Formula, Space group, System, Method, Result
TiNb3C2As2, P3m1, "(11-20) surface, 6.5 Å film", DFT-HSE06, "near-Fermi-level density of states (DOS, window half-width ≈ 0.2 eV) 0.333 states/eV per atom"
Mn₂Fe₃Al₄, P3̄m1, -, PBEsol+SOC, "near-Fermi-level density of states (DOS, window half-width ≈ 0.2 eV) 0.883 states/eV per atom; highest spin magnetic moment among all atomic sites 1.694 μB; maximum magnitude of the site-projected orbital moment 0.037 μB"
Sc₃Ru₃BP₂(101̄0) surface, P6̄2m, d_slab = 5.6 Å, DFT-r2SCAN, "near-Fermi-level density of states (DOS, window half-width ≈ 0.2 eV) 0.599 states/eV per atom"
Nb₂CSi(112̄0) surface, P6₃/mmc, d_slab = 8.0 Å, rev-vdW-DF2, "near-Fermi-level density of states (DOS, window half-width ≈ 0.2 eV) 0.499 states/eV per atom"
NbRh₈(001) surface, I4/mmm, d_slab = 3.8 Å, DFT-PBEsol, "near-Fermi-level density of states (DOS, window half-width ≈ 0.2 eV) 1.960 states/eV per atom"
CrRh₂, P6₃/mmc, -, DFT (LDA), "near-Fermi-level density of states (DOS, window half-width ≈ 0.2 eV) 0.818 states/eV per atom"
Zr₄AuGaN₂(112̄0) surface, P6̄m2, d_slab = 8.1 Å, DFT-PBEsol, "near-Fermi-level density of states (DOS, window half-width ≈ 0.2 eV) 0.624 states/eV per atom"
Mg₃La₄Co₂(110) surface, P2/m, d_slab = 6.6 Å, DFT-r2SCAN, "near-Fermi-level density of states (DOS, window half-width ≈ 0.2 eV) 0.895 states/eV per atom"